Computed values

Calculations on HfNbGe2Si2 (#5) with rSCAN (remark: doubtful: it includes the strain energy of another functional's geometry) yield a ΔHf of -0.42 eV atom⁻¹. With HSE06@PBE, we obtain for CsLiH4SO5 (#8) (under biaxial strain of +3% in the (001) plane) a calculated band gap of 5.41 eV.